{"compound": "wurtzite zinc oxide", "system": "defect pair of a Zn vacancy and an Al dopant on a Zn site (V_Zn–Al_Zn), charge +1, spin 1, about Cs symmetry, nucleus: Zn with 4 O at 1.93 to 2.01 Å, 2.01 Å from the atom with the most spin, mean of 2 alike", "method": "r²SCAN on HSE06 geometries", "⁶⁷Zn quadrupolar coupling constant C_Q [MHz]": 11.0, "spin density integrated over the atom's Voronoi cell [electrons]": 0.016}